Computed values

the monoclinic MnFe$_4$Ge$_6$(001) surface in #5 was studied in r²SCAN (remark: perhaps lowered by a distortion), where its surface energy γ equals 1.14 J/m². Within r²SCAN, orthorhombic NaNpO$_4$ in #65 is found to have a formation energy from the elements of -2.54 eV/atom. Within HSE, Hf2ZrN4 in Cmcm is found to have a modulus of elasticity (HSE06) of 354 GPa, an elastic shear modulus of 140.2 GPa, a B (HSE06) of 249 GPa and a Poisson ratio ν of the polycrystalline aggregate of 0.263. Within r²SCAN, monoclinic LiNb$_2$O$_5$ in #9 is found to have a net magnetization of 0.00 Bohr magnetons per atom. Within HSE, Ba3(BO3)P in P63/mmc is found to have a calculated E$_g$^dir of 2.52 eV. Within PBEsol+DMFT at 600 K with a fixed double counting, paramagnetic, orthorhombic Ti$_5$Nb$_3$ in #25 is found to have a calculated paramagnetic-phase band gap from dynamical mean-field theory of 0.0 eV, a m*/m$_{DFT}$ from DMFT of 1.20, a DMFT Sommerfeld coefficient per mole of formula units of 41.0 mJ/(mol K²), a largest instantaneous local magnetic moment along one axis from DMFT of 1.76 Bohr magnetons and a largest dynamically screened local magnetic moment along a single axis in the paramagnetic phase (DMFT) of 0.30 Bohr magnetons. orthorhombic Nb$_4$Mo$_3$Ru in #47 was studied in r²SCAN, where its density equals 9.58 g/cm3, its energy relative to competing phases equals 3 meV atom⁻¹, its E$_{coh}$ per atom equals 6.30 eV/atom and its DOS at E$_F$ equals 0.53 per eV per atom. Within r²SCAN, gamma-lithium iodate is found to have a formation energy from the elements of -1.00 eV/atom. Experiment gives LiIO3 (P63) a formation enthalpy of -1.0434 eV/atom (298 K).